Calculated properties

We ran rSCAN on Hf4Zr2SiGeO16 in P-4m2 (remark: doubtful: it includes the strain energy of another functional's geometry) and found that its formation energy is -3.27 eV per atom. When Na4MgCu in I422 is calculated with PET-OMAD-S (machine-learned potential), the C44 is 6.87 GPa. When Ti5Se4 in I4/m (-0.75% biaxial strain parallel to (001)) is calculated with r2SCAN, the computed energy band gap is 0.00 eV. We ran MACE-MPA-0 (machine-learned potential) on A15 Mo3Ge in Pm-3n and found that its volume per atom is 15.3 Å^3/atom. When Cs2Mg5Sn3 in I4/mmm is calculated with rSCAN (remark: doubtful: it includes the strain energy of another functional's geometry), the formation energy is -0.26 eV per atom. When ThSi in P63/mmc (-1.5% uniaxial strain along [0001]) is calculated with LDA, the DOS within ~0.2 eV of EF is 0.456 states/eV per atom, the mean Fermi velocity ⟨vF⟩ is 2.861 10⁵ m/s, the strain-induced change in total energy is 4.229 meV/atom and the tension-positive uniaxial stress is -2.818 GPa. When PdNiCuAg in Cm is calculated with SevenNet-l3i5 (machine-learned potential), the isotropic shear modulus μ (Hill approximation) is 45.60 GPa, the VRH Young's modulus is 123.5 GPa, the Poisson's ratio (Voigt–Reuss–Hill average) is 0.355, the vL (polycrystal) is 4.533 km s⁻¹, the transverse sound velocity vt of the polycrystalline aggregate is 2.151 km s⁻¹ and the elastic Debye temperature θD is 297.7 K. When L10 TiGa in P4/mmm (-2.4% biaxial strain in the (001) plane) is calculated with r2SCAN (remark: without LO-TO splitting), the maximum zone-center phonon frequency (no LO-TO splitting) is 274 cm^-1.